DFT results

Compound; Space group; Functional; in-plane (ab) hole effective mass [m₀]; Hole effective mass along the c axis [m₀]
CaPdF₆; P3̄1c, no. 163; r2SCAN meta-GGA; 14; 2.8